First-principles data

[PBEsol] cubic Mn2CoGe (space group F-43m, No. 216), biaxially strained by -3% in the (001) plane, cell otherwise fixed: lowest q = 0 optical phonon frequency ν_opt (minus sign if imaginary) = 240.0 cm-1
[PBEsol] 3R delafossite YCuO2, +2% uniaxial deformation along [11-20]: lowest q = 0 optical phonon frequency ν_opt (minus sign if imaginary) = 122.3 cm-1, relative permittivity ε_r (electronic contribution, averaged over directions) = 5.046, orientationally averaged refractive index in the long-wavelength limit = 2.246
[r²SCAN] B19′ NiTi, -2% uniaxial deformation along [100]: lowest q = 0 optical phonon frequency ν_opt (minus sign if imaginary) = 156.2 cm-1
[HSE06] monoclinic ordered Sn0.1Si0.3Ge0.6 (space group Cm, No. 8), +1.12% [010]/[100] shear strain: lowest q = 0 optical phonon frequency ν_opt (minus sign if imaginary) = 71.65 cm-1
[HSE03] tetragonal ZrTiNi (space group P4/nmm, No. 129), lattice parameters set to ZrTiPd values: lowest q = 0 optical phonon frequency ν_opt (minus sign if imaginary) = 45.75 cm-1
[MACE-MPA-0 (machine-learned potential)] cubic Ca3GaO (space group Pm-3m, No. 221), (001) in-plane biaxial strain of -0.8%: lowest q = 0 optical phonon frequency ν_opt (minus sign if imaginary) = 92.48 cm-1
[PET-OMAD-S (machine-learned potential)] AuAgSn4 (space group P2/m): lowest q = 0 optical phonon frequency ν_opt (minus sign if imaginary) = 32.40 cm-1
[r²SCAN] monoclinic Rb2KTlI4 (space group P2/m, No. 10), +2.4% uniaxial deformation along [100]: lowest q = 0 optical phonon frequency ν_opt (minus sign if imaginary) = 23.67 cm-1, relative permittivity ε_r (electronic contribution, averaged over directions) = 3.114, orientationally averaged refractive index in the long-wavelength limit = 1.764
[PET-OMAD-S (machine-learned potential)] rhombohedral LuIn3GaN5 (space group R3m, No. 160): lowest q = 0 optical phonon frequency ν_opt (minus sign if imaginary) = 43.00 cm-1
[PET-OMAD-S (machine-learned potential)] Ag3Cu (space group Pm-3m): lowest q = 0 optical phonon frequency ν_opt (minus sign if imaginary) = 114.8 cm-1
[PET-OMAD-S (machine-learned potential)] tetragonal AgCd2GaSe4 (space group I-42m, No. 121): lowest q = 0 optical phonon frequency ν_opt (minus sign if imaginary) = 38.12 cm-1
[HSEsol] V3Cu (space group Cmmm), at 5 GPa: lowest q = 0 optical phonon frequency ν_opt (minus sign if imaginary) = 88.72 cm-1
[PBEsol] Li2SiSe3 (space group Cc), on the lattice of Li2SiS3: lowest q = 0 optical phonon frequency ν_opt (minus sign if imaginary) = 41.76 cm-1, relative permittivity ε_r (electronic contribution, averaged over directions) = 5.953, orientationally averaged refractive index in the long-wavelength limit = 2.440
[PBEsol] monoclinic tungsten diphosphide, biaxially strained by +3% in the (100) plane, cell otherwise fixed: lowest q = 0 optical phonon frequency ν_opt (minus sign if imaginary) = 121.5 cm-1
[HSE06] tetragonal AgCuCdSiTe4 (space group I-4, No. 82), (110) in-plane biaxial strain of -1%: lowest q = 0 optical phonon frequency ν_opt (minus sign if imaginary) = 35.73 cm-1
[r²SCAN] LaBi4AgS8 (space group R3m): lowest q = 0 optical phonon frequency ν_opt (minus sign if imaginary) = 35.37 cm-1